Compound & Symmetry & System & Method & Remark & Result \\
\hline
bare (0001)-oriented Ru & - & band of the rock of CH3 bonded to C (the 2nd highest in wavenumber of 5 such; 2 modes per cell) at the reacting site after the step SiH3(NiPr2) → SiH3* + NiPr2*, 1.0 nm² cell & r2SCAN+rVV10 & not checked against measurements; the product may have lower forms & IR intensity per cell with the field normal to the surface 3.1 km/mol \\
short-circuited IrO$_{2}$(100)/ZrO$_{2}$(001)/IrO$_{2}$(100) capacitor with O-terminated electrodes and monoclinic P21/c ZrO$_{2}$ & - & 8 cation planes thick, clamped to the polar phase's lattice, twofold axis a along the polar phase's long axis, rutile IrO2 strained to fit the film, single domain & RPBE on r2SCAN+rVV10 geometries & not checked against measurements; an electrode reconstructed & abs(E$_{z}$) in the film 0.0 MV/cm \\
SiHCl$_{3}$* → SiCl$_{3}$* + H*, Ni/Si-terminated NiSi(111), 1.3 iPr-amd nm⁻² precoverage & - & 1.54 nm² cell, iPr-amd: N,N'-diisopropylacetamidinate & harmonic transition-state theory on RPBE//rev-vdW-DF2 & the layer rearranges into a higher form than its reference, and a lower one may exist; may be too fast, as any rise to the separated fragments isn't counted; the reactant is unbound in this method, so this means little & log10 of the rate constant of the forward reaction in s⁻¹ at 200 °C 2.1; log10 of the rate constant of the forward reaction in s⁻¹ at 300 °C 3.8; log10 of the rate constant of the forward reaction in s⁻¹ at 400 °C 5.0 \\
Ag & Fm-3m & in tension along [111], other stresses relaxed & r2SCAN & this method missed its lab check; in r2SCAN an instability sets in before the peak & theoretical tensile strength, taken at the first true-stress peak 12.4 GPa; σ$_{ideal}$/E 0.113 \\
elementary reaction WO$_{2}$Cl$_{2}$* → WOCl$_{2}$* + O* on Si-terminated WSi$_{2}$(112) (tetragonal phase) at a preadsorbed Si coverage of 14.5 nm⁻² & - & 1.24 nm² cell & harmonic transition-state theory on r2SCAN+rVV10//rev-vdW-DF2 & the same calculation in rev-vdW-DF2 missed its lab check on clean surfaces' barriers; the surface itself rearranges; the saddle has no imaginary mode on a rigid slab; the search may have missed a lower arrangement of the layer; the saddle is mainly another motion than the bond's breaking; may be too fast, as any rise to the separated fragments isn't counted & log10 of the rate constant of the forward reaction in s⁻¹ at 200 °C 4.5; log10 of the rate constant of the forward reaction in s⁻¹ at 300 °C 5.8; log10 of the rate constant of the forward reaction in s⁻¹ at 400 °C 6.7 \\
In$_{2}$O$_{3}$ glass & - & reaction In-O + H2 → In-H + H-O of one molecule with one In-O bond, mean over 3 typical bonds & r2SCAN on r2SCAN+rVV10 geometries & the same calculation in r2SCAN+rVV10 missed its lab check on reaction energies; a learned potential made the glass; the search is unsure in glasses with a metal; reducing the cations instead may be far more favourable & reaction energy ΔE referenced to the isolated molecule and the bare glass, negative if favorable 1.23 eV \\
a bilayer of WSSe (Se-W-S from the bottom) on WSSe (S-W-Se from the bottom) in AbA BcB stacking & - & under a vertical pressure of 2 GPa, sites lettered from the bottom, anions in capitals & r2SCAN+rVV10 & not checked against measurements & d$_{int}$ (distance between the layers' facing atomic planes) 3.109 angstrom; electrostatic potential offset between vacuum plateaus (top minus bottom) -57.6 mV; interlayer shear mode of rigid layers 19.0 cm-1; rigid-layer breathing mode frequency 35.2 cm-1; VB splitting at K (top two bands) 74 meV; ΔV (electrostatic potential averaged over atomic sites, top layer − bottom layer) -55.3 mV \\
MgZnO$_{2}$ in space group Pmc2₁ doped to 1.3×10²¹ cm⁻³ with In on the Zn sublattice (6.25% of sites) & - & ordered alloy, periodic array of neutral dopants, at the undoped r2SCAN lattice, no spin-orbit coupling & LAK on r2SCAN geometries & not checked against measurements & Fermi level relative to the conduction band minimum in the rigid-band model of the undoped host with the same number of electrons 1.084 eV; DOS at the Fermi level in the rigid-band approximation (undoped host, same electron density) 2.3e+21 per eV per cm³ \\
the gas-phase dissociative ionization e⁻ + AlCl(NMe2)2 → AlCl(NMe2) + NMe2⁺ (rearranged) + 2 e⁻ & - & - & PBE0-D3(BJ)//ωB97X-D3(BJ) & not checked against measurements & thermodynamic threshold energy at 0 K 9.55 eV \\
α-GaN & - & Ca-Mg pair (Ca$_{Ga}$–Mg$_{Ga}$), charge 0, spin 1, about C1 symmetry & r2SCAN on HSE06 geometries & - & summed spin population Σρ(Ca) 0.08 electrons; summed spin population Σρ(Ga) -0.05 electrons; summed spin population Σρ(Mg) 0.00 electrons; summed spin population Σρ(N) 1.97 electrons \\
Si–Si bond cleavage in Si(OH)$_{3}$-Si(SiH$_{3}$)$_{2}$GeH$_{3}$ (SiGe cluster model) by H2O in aqueous solution & - & 3 further explicit waters, in pure water, associative path & ωB97M-V/SMD//B3LYP-D4 & this method missed its lab check; the change with temperature is unreliable & Gibbs free energy of activation ΔG‡ at 80 °C for the greatest climb from the reactants or any previously reached minimum 79.5 kJ/mol; common logarithm of the transition-state theory (TST) rate per bond per second in pure water at 80 °C 1.1; Gibbs free energy of activation ΔG‡ at 160 °C for the greatest climb from the reactants or any previously reached minimum 92.9 kJ/mol; common logarithm of the transition-state theory (TST) rate per bond per second in pure water at 160 °C 1.7 \\
Al monomer at a close-packed step on Ta(110) & - & - & RPBE & the same calculation in r2SCAN+rVV10 missed its lab check on barriers & upper-terrace diffusion barrier (hopping) 0.361 eV; diffusion barrier for hopping along the lower step edge 0.355 eV; E$_{a}$ for step descent by hopping (initial state at the upper step edge) 0.870 eV; excess energy of the hop-down transition state over the terrace-hop transition state 0.451 eV; energy barrier for an adatom at the upper step edge to descend by exchange with a step-edge atom 0.468 eV; ΔE$_{ES}$ for the exchange mechanism, E$_{TS}$(descent) − E$_{TS}$(terrace) 0.049 eV \\
a single W adatom on Al(111) with Pd in a quarter of its top layer & - & - & PBEsol & the same calculation in r2SCAN+rVV10 missed its lab check on metal adatoms; a lower site may have been missed; the adatom is metastable, as it's lower once it enters or rearranges the surface; the adatom is partly embedded, or the surface buckles under it; functionals disagree on its spin; the added element's arrangement is assumed & E$_{ad}$, free-atom reference (negative for exothermic adsorption) -5.784 eV \\
non-crystalline In–Ga–Zn oxide with [In]:[Ga]:[Zn] = 1:1:2 & - & In atom (with a share of the trapped electrons; neighbours O at 2.13, 2.18, 2.24 and 2.39 Å; nearest metal Ga at 2.73 Å; 1.68 Å from the defect) at an O vacancy (charge 0; the missing O was bonded to 2 In and 1 Ga; nearest metals Ga at 1.5 Å, In at 1.7 Å, In at 2.2 Å, Ga at 3.3 Å and Ga at 3.5 Å) & r2SCAN & such values missed their lab check, which had only other elements; a learned potential made the glass & ¹¹⁵In NMR quadrupolar coupling parameter C_Q -233 MHz; EFG asymmetry parameter η 0.25 \\
transition state 3 of the YF$_{2}$(H$_{2}$O)-OY(OH)$_{2}$(H$_{2}$O) + HF$_{2}$⁻ reaction in water (Y–O scission pathway, cluster model of Y$_{2}$O$_{3}$) & - & 3 further explicit waters, etchant at 1 mol/L, a path on which the metal first binds the new group; at this point: Y-O breaks & B3LYP-D4/C-PCM & - & imag. freq. (abs. value) 85 cm-1 \\
gaseous Fe(CO)4(PMe3)⁺ & - & doublet, cation of: tetracarbonyl(trimethylphosphine)iron & ωB97X-D3(BJ) & - & center-to-ligand d$_{min}$(Fe–C) 1.857 angstrom; longest Fe–C distance from the central atom to a ligand 1.883 angstrom; r(Fe-P) 2.269 angstrom; C-Fe-C bond angle (min.) 91 deg; largest C–Fe–C bond angle 163 deg; smallest C–Fe–P valence angle 87 deg \\
amorphous SiO$_{2}$ surface with 4.1 OH groups per nm² & - & gain peak (mostly the O-H stretch of hydrogen-bonded OH bonded to Si) in the infrared difference spectrum (after less before, reacting groups only, field normal to the surface, 20 cm-1 line width) of the step O-H* + O-HfI3* → (O)2HfI2* + HI (earlier: HfI4 binds at O-H and loses I as HI), 1.5 nm² cell & r2SCAN+rVV10 & not checked against measurements; one small patch, and a learned potential made the glass; the product may have lower forms & gain in integrated IR intensity per cell, taken as that of one line of matching height 1.2 km/mol \\
Al$_{2}$Sc & Fd-3m, #227 & freestanding 1.16-nm-thick (110)-oriented thin film, 9 atomic layers, both faces Al-terminated & PBEsol on rescaled r2SCAN geometries & - & g(E$_{F}$), electronic density of states per atom at the Fermi level 0.666 states/(eV atom) \\
ZrSiO$_{4}$ & I4$_{1}$/amd, #141 & Ta atom occupying a Si lattice site (Ta$_{Si}$), in the growth that favours it most, with chemical potentials relative to the elements of -0.46 eV for Ta and -1.02 eV for Si & r2SCAN with HSE06 band edges & not converged with the cell's size; not checked against measurements & formation energy at the VBM for charge state +1 -2.22 eV; formation energy at the VBM for charge state 0 2.94 eV; formation energy at the VBM for charge state -1 8.90 eV; formation energy at the VBM for charge state -2 14.66 eV; formation energy at the VBM for charge state -3 20.81 eV; formation energy for E$_{F}$ in the middle of the band gap 1.00 eV \\
isolated Sn adatom on Cu(111) at an A step (square microfacet) & - & - & transition-state theory on RPBE with r2SCAN+rVV10's prefactor & the same calculation in r2SCAN+rVV10 missed its lab check on barriers; only a scale, as the barrier is under 3 kT & on-terrace surface-diffusion hopping rate per path at 25 °C 3.2e+11 s⁻¹; on-terrace surface-diffusion hopping rate per path at 100 °C 4.2e+11 s⁻¹; on-terrace surface-diffusion hopping rate per path at 250 °C 5.6e+11 s⁻¹; on-terrace surface-diffusion hopping rate per path at 400 °C 6.7e+11 s⁻¹ \\
hydroxylated α-Al$_{2}$O$_{3}$(1-102) (terminal OH: 4.1 per nm², bridging OH: 4.1 per nm²) & - & ordered monolayer of the silanetriol C6H8O3Si (O-H* + R-Si(OH)3 → O-Si(OH)2R* + H2O, R = phenyl), 4.11 molecules per nm², 2 per cell & rev-vdW-DF2 & not checked against measurements; the silanes aren't cross-linked; protons moved, so the layer isn't quite the equation's product & ΔE$_{rxn}$ per molecule (vs uncoated surface + gas, negative if favourable) -2.27 eV; area-normalized reaction energy with respect to the uncoated substrate and the vapor (negative values favorable) -9.3 eV/nm² \\
Rh(acac)(CO)$_{2}$* → Rh(CH$_{3}$C(O)CHC(CH$_{2}$)O)(CO)$_{2}$* + H* on Rh(211) with 7.9 preadsorbed O atoms per nm² & - & 1.78 nm² cell, acac: acetylacetonate & rev-vdW-DF2 & this method missed its lab check on clean surfaces' barriers; the layer rearranges into a higher form than its reference, and a lower one may exist; it binds differently on the clean surface & coverage-induced shift of the transition-state energy from its clean-surface value, both relative to the gas phase 3.01 eV \\
amorphous In-Ga-Zn oxide (In:Ga:Zn = 2:1:2) & - & In atom (bonded to 5 O at 2.03 to 2.46 Å), defect-free, quenched sample 6 & HSE06 on r2SCAN geometries & such values missed their lab check, which had only other elements; a learned potential made the glass & ¹¹⁵In NMR quadrupolar coupling parameter C_Q -328 MHz \\
bare monoclinic HfO2(-111) & - & intact adsorbed hexafluorobutadiene, coverage 0.76 per nm² & r2SCAN on r2SCAN+rVV10 geometries & at best metastable, as a reacted form is lower & change in the vacuum energy level from the adsorbate-free to the adsorbate-covered surface 0.55 eV \\
RuTi & Pm-3m, #221 & F at a vacancy trap on the Ti sublattice, F next to 1 Ru and 4 Ti, one Ru atom moved from its own site to a site of Ti & r2SCAN & - & lowest of the three local vibrational mode energies of F (host atoms fixed) 29 meV; second-lowest of the three local vibrational mode energies of F (host atoms fixed) 36 meV; energy of the highest of the three local vibrational modes of F in a frozen host lattice 47 meV \\
Zr-substituted perovskite PbTiO$_{3}$ (2 Zr on Ti sites per 8 formula units) & - & one quasi-random cell, stress-free, space group P4mm & DD-PBE0 on r2SCAN+rVV10 geometries & not checked against measurements; functionals give different forms of the perovskite cell & calculated E$_{g}$ 3.26 eV \\
amorphous Ga-Zn-O with Ga:Zn = 5:1 & - & O atom (bonded to 2 Ga and 1 Zn; 3.44 Å from the defect) at an O vacancy (charge +2; the missing O was bonded to 2 Ga and 1 Zn; nearest metals Ga at 1.6 Å, Ga at 2.4 Å, Zn at 2.8 Å, Ga at 3.4 Å and Ga at 3.6 Å) & r2SCAN & such values missed their lab check; a learned potential made the glass & ¹⁷O quadrupolar coupling constant C_Q 6.00 MHz; EFG asymmetry parameter η 0.53 \\
Nb$_{4}$N$_{3}$ & I4/mmm, #139 & Ni impurity, rich limits set by the pure elements or spontaneous vacancies, ignoring other compounds & RPBE on r2SCAN geometries & not checked against measurements; this route is in doubt & Q$_{int}$ (equilibrium, Nb-rich, from the most stable site) 3.38 eV; Q$_{int}$ (equilibrium, N-rich, from the most stable site) 4.49 eV \\
InGaZnO$_{4}$ (amorphous, low density, 5.53 g/cm³) & - & Zn atom (bonded to 4 O; 3.84 Å from the defect) at interstitial H (charge +1; as a hydroxyl; nearest metals Zn at 2.4 Å, Ga at 2.7 Å, Zn at 2.8 Å, Ga at 2.8 Å and Zn at 2.9 Å) & LAK on r2SCAN geometries & such values missed their lab check; a learned potential made the glass; the sign means little, as η is near 1 & nuclear quadrupole coupling constant C_Q of ⁶⁷Zn -35.7 MHz \\
MgZnO$_{2}$ (Pmc2₁) containing 6.6×10²⁰ cm⁻³ Nb dopants on Zn sites (Nb occupancy of 3.12% of the Zn sites) & - & ordered alloy, periodic array of neutral dopants, at the undoped r2SCAN lattice, no spin-orbit coupling & TASK on r2SCAN geometries & the same calculation in HSE06 missed its lab check & ΔE$_{BM}$ (pristine host, rigid-band model, equal electron density) 0.695 eV; m*$_{opt}$ (undoped host, rigid bands, same electron concentration) 0.459 m0; unscreened ħω_p (undoped host, rigid bands, same electron concentration) 1.41 eV \\
single Fe atom adsorbed on Mo(110) precovered with a (2×1) half monolayer of O in threefold hollows & - & including any reaction with the surface & r2SCAN+rVV10 & this method missed its lab check; it reacts with the surface, and a lower structure may well be missing & energy released on adsorbing a free atom from vacuum (positive if exothermic) 3.36 eV \\
zincite (ZnO) & - & Na-S pair (Na$_{Zn}$–S$_{O}$), charge 0, spin 1/2, about C3v symmetry, nucleus: Na with 4 O at 2.13 to 2.54 Å and 1 S at 2.60 Å, part of the defect, 2.6 Å from the atom with the most spin & PBEsol on HSE06 geometries & this charge is never the stable one; not a gapped ground state in this method & C$_{Q}$(²³Na) 5.60 MHz; integrated spin magnetization in the atom's Voronoi volume 0.012 electrons \\